First-principles data

According to transition-state theory on r²SCAN+rVV10, the reaction O-H* + HfCl4 → O-HfCl3* + HCl at a full inhibitor layer of trimethoxy(propyl)silane (bound by Si(nPr)(OMe)3 + H* → SiC5H13O2* + CH4O; 2.8 per nm²) on amorphous SiO₂ with 4.1 OH/nm² (cell footprint 1.45 nm², gas pressure set to 10 Pa) (remark: not checked against measurements; one patch of a glass that a learned potential made; the separated products may be too high; the slab has a lower form; with estimated vibrations) has a Arrhenius activation energy of desorption of the gaseous product (250 °C) of 0.54 eV, a log10 of the prefactor of desorption of the gaseous product in s⁻¹ (250 °C) of 15.6 and a log10 of the rate constant of desorption of the gaseous product in s⁻¹ (250 °C) of 10.4.
At the transition-state theory on ωB97M-V//r²SCAN+rVV10 level, the reaction O-H* + MoO2(acac)2 → O-MoO2(acac)* + Hacac (MoO2(acac)2 = bis(acetylacetonato)dioxomolybdenum) on β-Si3N4(0001) with 6.0 OH and 6.0 NH per nm² (1.50 nm² cell, gas at 10 Pa) (remark: not checked against measurements; the slab has a lower form) shows a Arrhenius activation energy of desorption of the gaseous product (250 °C) of 0.58 eV and a log10 of the rate constant of desorption of the gaseous product in s⁻¹ (250 °C) of 11.9.